Au2 Ba2 Sc2 Se3 Te3 [Pm, no. 6] / N12-SX / calculated bandgap 1.11 eV
α-cristobalite germania / hybrid DFT (HSE06) / calculated bandgap 5.50 eV; vs lab value: GeO2 (amorphous): optical gap = 5.63 eV
Ag2Zn2Sn [P4/mbm], (100) surface, 3.9 Å film / hybrid DFT (HSE06) / calculated bandgap 0.00 eV
WMo4Ge10 [Fmmm] / hybrid DFT (HSE06) / calculated bandgap 0.00 eV
Ca1 Ge2 Ni1 Ru1 (100) [I-4m2, no. 119], 8.0 Å film / hybrid DFT (HSE06) / calculated bandgap 0.00 eV
In1 La1 Se2 [R-3m, no. 166] / r2SCANh / calculated bandgap 1.84 eV
Al1 In1 Pt2 Ta2 [P-4m2, no. 115] / DFT-LDA / calculated bandgap 0.71 eV
Hf2 O1 [Pnnm, no. 58] / hybrid DFT (HSE06) / calculated bandgap 0.00 eV
Ag2 Se1 Sr1 Te1 (11-20) [P3m1, no. 156], 6.8 Å film / DFT (PBEsol) / calculated bandgap 1.09 eV
C4 Nb3 Ta1 Ti1 [Cm, no. 8] / DFT (r2SCAN) / calculated bandgap 0.00 eV
Ag7 Cu2 [C2/m, no. 12] / HSE12s / calculated bandgap 0.00 eV
In1 Zr2 (001) [C2/m, no. 12], 13.8 Å film / hybrid DFT (HSE06) / calculated bandgap 0.00 eV
Al4 As1 P1 Sb2 [Cm, no. 8] / HSEsol / calculated bandgap 1.42 eV
As1 Hf2 Si1 Te2 [P-4m2, no. 115], two-dimensional crystal, 1 layer / HSE06+D3(BJ) / calculated bandgap 0.00 eV
Zn3SeTe2 [Cc], (010) surface, 18.8 Å film / DFT-LDA / calculated bandgap 1.28 eV
Bi2 Sn1 Zn1 (110) [I-42d, no. 122], 9.1 Å film / DFT-LDA (remark: doubtful: the gap is so narrow that the bands may be crossed or inverted) / calculated bandgap 0.02 eV